* Hf4CN3 (Pm-3m), neutral H interstitial, 32-atom cell: PBE electronic density of states near the Fermi level (within about 0.4 eV) 0.269 states/eV per atom
* pyrite-type PtSb2 (Pa-3), Pb substituting for Sb, 12.5% Pb: r2SCAN+rVV10 electronic density of states near the Fermi level (within about 0.4 eV) 0.340 states/eV per atom
* hexagonal Ta₆AlSiC₄ (P-6m2), N(C) center (site 1 of 2), on 1 of 16 sublattice sites: r2SCAN electronic density of states near the Fermi level (within about 0.4 eV) 0.324 states/eV per atom
* trigonal Si₃C (P3m1): r2SCAN+rVV10 electronic density of states near the Fermi level (within about 0.4 eV) 0.171 states/eV per atom
* hexagonal TiW₂CN₂ (P-6m2), Mn(W) center, on 1 of 8 sublattice sites: PBEsol (remark: doubtful) electronic density of states near the Fermi level (within about 0.4 eV) 0.331 states/eV per atom
* hexagonal MnNiP (P-62m): LDA electronic density of states near the Fermi level (within about 0.4 eV) 0.777 states/eV per atom, spin polarisation near the Fermi level -31.82 %, highest spin moment of any atom 1.975 μB
* rock-salt TiC (Fm-3m), N substituting for C, 1 in 16: PBEsol electronic density of states near the Fermi level (within about 0.4 eV) 0.169 states/eV per atom
* tetragonal Pb₂ZrTaO₆ (P4/mmm), N(O) center (next to 2 Ta), 8.33% N doping: LDA electronic density of states near the Fermi level (within about 0.4 eV) 0.316 states/eV per atom
* HfWO4 (Pc): LDA electronic density of states near the Fermi level (within about 0.4 eV) 0.365 states/eV per atom
* trigonal CoPtNi (P3m1), Cu(Pt) center, on 1 of 9 sublattice sites: r2SCAN electronic density of states near the Fermi level (within about 0.4 eV) 1.020 states/eV per atom, spin polarisation near the Fermi level -66.56 %, net spin magnetic moment per cell 26.89 μB, highest spin moment of any atom 2.113 μB
* V2TaNbO8 (C222): r2SCAN (remark: doubtful) electronic density of states near the Fermi level (within about 0.4 eV) 0.295 states/eV per atom, spin polarisation near the Fermi level 86.70 %
* tetragonal Ti₂CdPb (I4/mmm): r2SCAN electronic density of states near the Fermi level (within about 0.4 eV) 0.794 states/eV per atom
* EuGe2-type calcium disilicide, Cᵢ⁰ center, 27 atoms per supercell: PBEsol electronic density of states near the Fermi level (within about 0.4 eV) 0.226 states/eV per atom
* monoclinic ordered In₀.₅Ga₀.₅Sb (Cm), Pb(Ga) center (6-fold site), on 1 of 8 sublattice sites: PBE electronic density of states near the Fermi level (within about 0.4 eV) 0.419 states/eV per atom
* orthorhombic HfZrTiN₃ (Imm2): SCAN electronic density of states near the Fermi level (within about 0.4 eV) 0.378 states/eV per atom
* Mo2N (P63/mmc), neutral Mo interstitial, 24-atom cell: PBE electronic density of states near the Fermi level (within about 0.4 eV) 0.597 states/eV per atom
* trigonal TaWSi₂C₄ (P3m1): PBE electronic density of states near the Fermi level (within about 0.4 eV) 0.372 states/eV per atom
* B2 CoAl (Pm-3m), neutral Co-on-Al antisite, 32-atom cell: PBEsol electronic density of states near the Fermi level (within about 0.4 eV) 0.617 states/eV per atom, spin polarisation near the Fermi level -13.43 %, net spin magnetic moment per cell 2.983 μB, highest spin moment of any atom 1.531 μB
* tetragonal ThPTe (P4/nmm): LDA electronic density of states near the Fermi level (within about 0.4 eV) 0.274 states/eV per atom
* rhombohedral InAlNSb (R3m): PBEsol (remark: doubtful) electronic density of states near the Fermi level (within about 0.4 eV) 0.257 states/eV per atom
* AlB2-type yttrium disilicide: AM05 electronic density of states near the Fermi level (within about 0.4 eV) 0.521 states/eV per atom
* Li (Fm-3m): rSCAN electronic density of states near the Fermi level (within about 0.4 eV) 0.482 states/eV per atom, arithmetic mean of the Voigt and Reuss shear moduli 5.42 GPa, VRH-averaged elastic modulus E 14.23 GPa, elastic constant C11 15.13 GPa, elastic constant C12 11.43 GPa, elastic constant C44 10.71 GPa [expt.: Li (bcc, Im-3m): shear modulus 4.3 GPa; Li (phase not stated): Young's modulus 11.47 GPa (83 K)]
* tetragonal TaMoN (P4/nmm): PBEsol electronic density of states near the Fermi level (within about 0.4 eV) 0.285 states/eV per atom
* orthorhombic Ta₃Mn₃Sb₂ (Pmm2): r2SCAN electronic density of states near the Fermi level (within about 0.4 eV) 0.799 states/eV per atom, spin polarisation near the Fermi level 2.60 %, highest spin moment of any atom 3.240 μB
* monoclinic Hf₂ZrC₃ (P2/m): r2SCAN electronic density of states near the Fermi level (within about 0.4 eV) 0.124 states/eV per atom
* rhombohedral ordered Sn₀.₂₅Si₀.₂₅Ge₀.₅ (R3m), V(Ge)⁰ center (next to 1 Si and 3 Sn), 28 atoms per supercell: PBE electronic density of states near the Fermi level (within about 0.4 eV) 0.225 states/eV per atom
* tetragonal LiAgSnSb₂ (P-4m2): PBE+D3 electronic density of states near the Fermi level (within about 0.4 eV) 0.202 states/eV per atom
* cubic cobalt triphosphide (Im-3), Zn(Co) center, 25% Zn doping: PBE (remark: doubtful) electronic density of states near the Fermi level (within about 0.4 eV) 0.244 states/eV per atom
* C15 CaAl₂ (Fd-3m), V(Ca)⁰ center, 24 atoms per supercell: r2SCAN electronic density of states near the Fermi level (within about 0.4 eV) 0.505 states/eV per atom
* tetragonal ordered Cu₂Si₀.₅Ge₀.₅O₄ (I-4m2): vdW-DF-cx electronic density of states near the Fermi level (within about 0.4 eV) 0.561 states/eV per atom, ΔE_mix vs. I41/amd Cu₂SiO₄ and I41/amd Cu₂GeO₄ -1.588 meV per atom
* delta-AuSn (P63/mmc), neutral B interstitial, 32-atom cell: PBE electronic density of states near the Fermi level (within about 0.4 eV) 0.380 states/eV per atom
* hexagonal ordered Ta₀.₂₅Nb₀.₇₅N (P-6m2): r2SCAN electronic density of states near the Fermi level (within about 0.4 eV) 0.087 states/eV per atom